Simulation summary

Mg2Cd3S4Te (R3m, no. 160), neutral Mg self-interstitial, 40-atom cell by HSE06 -> calculated max. energy gap near E_F 1.776 eV, calculated electronic gap between occupied and empty levels 0.000 eV